- first transition state in the aqueous oxidation of the Si-Ge bond of Si(OSiH3)3-GeH3 (a cluster model of SiGe under its native oxide) by peracetic acid, 3 further explicit waters, etchant at 1 mol/L, multistep oxidation; at this point: Si-O forms and H transfer: B3LYP-D4/C-PCM Si–Ge_LG distance (LG: leaving group) 2.386 angstrom, imaginary frequency (absolute value) 395 cm^-1, r(Si–O, forming) 2.161 angstrom, angle between the incoming and leaving groups at the reaction center 81 degrees